First-principles data

Y6AuSe5 (#12) | PBEsol | mean atomic volume 23.4 Å^3/atom
Ga8N3P3Sb2 (#6) | v2-sregTM | density of electronic states g(E) within roughly 0.4 eV on either side of the Fermi level 0.080 states/eV per atom
ReO3-type scandium(III) fluoride, Br_F, 1 in every 24 substituted | r2SCAN | ΔE_sub 3.64 eV
cupric hexafluorosilicate (#2), O_F (site 1 of 3), x_O = 16.7% | r2SCAN | net magnetic moment of the simulation cell (spin only) 2 μB | highest spin moment of any atom 0.838 μB
MgY2CoO6 (#148), (11-20) face, 10.8 Å thick film | r2SCAN | mean NN distance 1.938 Å | geometric slab thickness excluding atomic radii 10.19 Å | minimum atomic pair distance r_min 1.735 Å
SnGeSi2O8 (#3), V_Si× (site 2 of 2), 24 atoms/cell | PBEsol | net magnetic moment of the simulation cell (spin only) 4 μB | highest spin moment of any atom 0.480 μB
W2NiP3 (C2/m), (100) surface, 18.2 Å film | PBEsol | work function φ 4.69 eV
HgZnSe2 (Pmn21), neutral Se vacancy (next to 3 Hg and 1 Zn), 32-atom cell | PBEsol | average displacement of first-nearest-neighbor atoms away from the defect site -0.407 Å | maximum host-atom displacement 0.763 Å